At the r2SCAN+rVV10 level, a (102)-oriented surface of Ag1 Al1 Mg2 Se4 (space group No. 121) shows a surface energy of 0.6 J/m2. At the DFT (r2SCAN) level, a (0001)-oriented surface of Fe6 Sn6 Tm1 (space group No. 191) shows a work function of 4.8 eV. At the DFT (r2SCAN) level, Al3 La1 O7 Sr1 (space group No. 35) shows a bulk modulus of 119 GPa. According to G0W0 with the Bethe-Salpeter equation (from r2SCAN), hafnium tetrafluoride (HfF$_4$) (space group No. 15) (remark: estimated for the indirect exciton, with the direct one at 8.22 eV) has a calculated optical gap by G0W0 and the Bethe-Salpeter equation of 8.11 eV.